DFT results

At the PBE level, orthorhombic CdAgCu (No. 63) (remark: doubtful: the cell and its end members may not have kept one structure) shows a Cu2Cd–Ag2Cd mixing energy (P63/mmc endmembers as reference) of 24.96 meV/atom.